First-principles data

Formula, System, Theory, Remark, Result
heavily doped InGaZnO4 (R3m) in which 1.4×10²¹ niobium atoms per cm³ replace 11.1% of the indium atoms, "crystal with Ga and Zn in separate layers, periodic array of neutral dopants, at the undoped r2SCAN lattice, second-lowest competing form, site symmetry m", r2SCAN, not checked against measurements, energy relative to the preferred form with site symmetry m 0.11 eV; mean Nb nearest-neighbour bond length 2.106 Å; length of the shortest bond to niobium 2.046 Å; maximum nearest-neighbor (NN) distance d_max of Nb 2.147 Å; distance of Nb from the ideal lattice position 0.22 Å; spin magnetic moment per dopant atom 1.02 μ_B
α-cristobalite SiO2(101) with a single-silanol density of 4.9 nm⁻², "band of the Hf-N stretch of N bonded to two C and Hf (mixed with the skeletal bend at N bonded to two C and Hf; the lower in wavenumber of 2 such; one mode per cell) at the reacting site after the step O-H* + HfCp(NMe2)3 → O-Hf(C5H5)(NMe2)2* + HNMe2, computational cell 1.6 nm² in area", PBEsol, such values missed their lab check in r2SCAN+rVV10; the product may have lower forms, harmonic wavenumber 462 cm-1
an O vacancy near the interface of HfO2/SiO2 on Si(110), "0.3 Å into the amorphous SiO2 from interface 2, the first interface of SiO2 with HfO2, at a site bonded to 1 Hf + 1 Si", HSE06, one site in one model, total spin magnetisation in charge state +2 0.00 μ_B; closest Si···Hf approach across the vacancy at charge state +2 4.21 Å
rhombohedral indium(II) selenide, interstitial iron atom, r²SCAN+rVV10 with HSE06 band edges, a lower state may be missing, q_max (stable charge states) 2 e; lowest stable charge state 0.00 e